Computed values

r2SCAN+SOC gives a neutral Ta vacancy (site 1 of 3) in Ta3WMo8 [P1] (24-atom cell) an average DOS within approximately ±0.4 eV of the Fermi level of 0.625 states/eV per atom. HSE06 hybrid DFT predicts that the (001) facet of Ta3W4 [I4/mmm, no. 139] (11.3-Å-thick slab) has an average DOS within approximately ±0.2 eV of the Fermi level of 0.636 states/eV per atom. rev-vdW-DF2 gives PtS4Se2Sn2 [Cm, no. 8] a hole effective mass (harmonic mean over directions) of 0.512 m0. r2SCAN meta-GGA predicts that Al5GaN4P2 [P3m1, no. 156] has a lattice parameter a of 3.339 Å and a lattice parameter c of 16.52 Å. r2SCAN meta-GGA predicts that neutral C_i in HfRh6Sb [P4/mmm, no. 123] (32-atom supercell, elemental reference states) has a defect formation energy of -0.1 eV. MACE-MPA-0 (machine-learned potential) gives the (11-20) surface of IrO3 [R-3c] (7.2 Å film) an E_surf of 0.4 J m-2. r2SCAN meta-GGA gives neutral V_In in InTiZr2 [P4/mmm, no. 123] (32-atom supercell, elemental reference states) a defect formation energy of 3.7 eV. SOGGA predicts that the (10-10) facet of Pb2S3SeSn2 [R-3m, no. 166] (6.0-Å-thick slab) (remark: doubtful: it includes the strain energy of another functional's geometry) has an E_surf of 0.4 J m-2. r2SCAN+D3(BJ) gives Ag4SSe3Te4Y4 [Pm, no. 6] a cell volume per atom of 26 Å3/atom. DFT (PBEsol) gives N_O in K2SO3 (potassium sulfite) [P-3m1, no. 164] (sublattice concentration 1/18) a lattice parameter a of 5.952 Å, a lattice parameter c of 6.989 Å, a mean dopant–nearest-neighbour distance of 1.510 Å and a change in cell volume per atom of 1.031 %. DFT (PBEsol) gives the (100) surface of IrPtNi2Al4 [I4mm] (6.1 Å film) an average DOS within approximately ±0.2 eV of the Fermi level of 0.506 states/eV per atom. PET-OMAD-S (machine-learned potential) predicts that Ga3LaN6Y2 [C2, no. 5] has a B0 of 139 GPa. EV93 predicts that neutral V_N (next to 4 Sc and 2 Ti) in N4Sc3Ti [Cmmm, no. 65] (32-atom simulation cell) has an average DOS within approximately ±0.4 eV of the Fermi level of 0.231 states/eV per atom. r2SCAN+SOC gives a neutral H interstitial in WMo3 [Pm-3n] (32-atom cell) an average DOS within approximately ±0.4 eV of the Fermi level of 0.551 states/eV per atom. HISS gives BaCaN2Zn [I4mm, no. 107] a cell volume per atom of 20 Å3/atom. HSE06 hybrid DFT predicts that the (110) facet of Ni2PdSn4 [C2/m, no. 12] (3.9-Å-thick slab) has a computed bandgap energy of 0.0 eV.